First-principles data

With DFT-PBEsol, we obtain for BaEuCoAgAs$_2$ (Pmm2) (1 + 1 superlattice) a mean separation ⟨d⟩ between europium and its 12 closest neighbors of 3.346 Å.